We ran r²SCAN+rVV10 on C13H13BrO3S (space group P-1, triclinic) and found that its formation enthalpy is -0.23 eV atom⁻¹.
When Li2Ag2Cl5 (space group Ima2, orthorhombic) is calculated with r²SCAN, the formation enthalpy is -1.19 eV atom⁻¹.
We ran r²SCAN+rVV10 on C10H18N2S2 (space group C2/c) and found that its formation enthalpy is -0.11 eV atom⁻¹.
When BaScPt2Ga2 (space group P-3m1, trigonal) is calculated with r²SCAN, the formation enthalpy is -1.03 eV atom⁻¹.
We ran r²SCAN on Y3MnS6 (space group Cmc21, orthorhombic) and found that its formation enthalpy is -1.95 eV atom⁻¹.
We ran r²SCAN on Sc2Ir5GaB2 (space group P4/mbm, tetragonal) and found that its formation enthalpy is -0.91 eV atom⁻¹.
We ran r²SCAN+rVV10 on C7H5NO5 (space group P-1) and found that its formation enthalpy is -0.42 eV atom⁻¹.
When Mo2CrPd8 (space group C2/m, monoclinic) is calculated with r²SCAN, the formation enthalpy is -0.08 eV atom⁻¹.
When YCu2Zn10 (space group Fmmm, orthorhombic) is calculated with r²SCAN, the formation enthalpy is -0.22 eV atom⁻¹.
We ran r²SCAN on LaAg3 (space group P63/mmc, hexagonal) and found that its formation enthalpy is -0.19 eV atom⁻¹.
When LaMg2PtAu (space group I4mm, tetragonal) is calculated with r²SCAN, the formation enthalpy is -0.84 eV atom⁻¹.
We ran r²SCAN on Y3Cu3Ga8 (space group Immm, orthorhombic) and found that its formation enthalpy is -0.53 eV atom⁻¹.